DFT results

At the DFT (PBEsol) level, CsMgH2F (space group P4/mmm) shows a lowest optical phonon at the zone centre (negative if imaginary) of 159.8 cm⁻¹, a mean electronic relative permittivity of 3.559, a long-wavelength refractive index (mean over directions) of 1.887 and a birefringence (extraordinary less ordinary index) of -0.079.

At the PET-OMat-S (machine-learned potential) level, monoclinic copper germanium sulfide (+0.5% equibiaxial strain in (010)) shows a lowest optical phonon at the zone centre (negative if imaginary) of 59.29 cm⁻¹.

At the DFT (PBEsol) level, chalcopyrite cadmium tin arsenide (+0.8% equibiaxial strain in (110)) shows a lowest optical phonon at the zone centre (negative if imaginary) of 41.53 cm⁻¹.

According to r2SCAN meta-GGA, Ti2Pt2Ni2InAl (space group P-4m2) (-1% uniaxial deformation along [001]) has a lowest optical phonon at the zone centre (negative if imaginary) of 56.34 cm⁻¹.

At the DFT (PBEsol) level, Cs2Li4Br5Cl (space group I-42m) (under 0.5 GPa) shows a lowest optical phonon at the zone centre (negative if imaginary) of 49.60 cm⁻¹.

At the PET-OMat-S (machine-learned potential) level, K2VI3F (space group Immm) shows a lowest optical phonon at the zone centre (negative if imaginary) of 31.41 cm⁻¹.

According to DFT (PBEsol), In3Ga5As8 (space group R3m) has a lowest optical phonon at the zone centre (negative if imaginary) of 25.86 cm⁻¹, a mean lattice thermal conductivity at 300 K of 13.74 W/(m K), a lattice thermal conductivity across the c axis at 300 K of 15.03 W/(m K), a lattice thermal conductivity along the c axis at 300 K of 11.17 W/(m K) and a mean lattice thermal conductivity at 300 K with a single isotope of each element of 13.84 W/(m K).

According to MACE-MPA-0 (machine-learned potential), SrLaIr (space group Cmcm) (same cell size and shape as SrLaCo) has a lowest optical phonon at the zone centre (negative if imaginary) of 25.77 cm⁻¹.

At the r2SCAN meta-GGA level, antiperovskite tetracobalt nitride ((001) plane strained biaxially by +2.4%, remaining dimensions unchanged) shows a lowest optical phonon at the zone centre (negative if imaginary) of 114.4 cm⁻¹.

According to r2SCAN meta-GGA, wurtz-stannite copper zinc silicon sulfide (+1.5% uniaxial deformation along [001]) has a lowest optical phonon at the zone centre (negative if imaginary) of 67.09 cm⁻¹, a mean electronic relative permittivity of 6.706 and a long-wavelength refractive index (mean over directions) of 2.590.

According to DFT (PBEsol), ScFeB2O6 (space group R-3) (remark: not the ground state) has a lowest optical phonon at the zone centre (negative if imaginary) of 185.7 cm⁻¹.

At the r²SCAN+D3(BJ) level, Mo2WSe6 (space group Cm) (under 1.5 GPa) shows a lowest optical phonon at the zone centre (negative if imaginary) of 118.1 cm⁻¹.